Computed values

crystal, symmetry, system, method, static refractive index in the independent-particle approximation, Δn(ω→0) in the IPA
Cs2S2O7, P1, "gap: HSE06, wavelength: 589, thickness: 500", "PBEsol with independent particles and HSE06's gap, at long wavelengths", 1.55, 0.010